Simulation summary

r2SCAN run on wattersite CrHg5O6, Ag_Hg (site 1 of 3), 1 out of 10 finished: a = 11.32 Å, b lattice parameter = 11.85 Å, lattice constant c = 6.520 Å, mean dopant–neighbour distance over the 2 closest atoms = 2.113 Å, atomic volume change ΔΩ/Ω0 = -1.915 %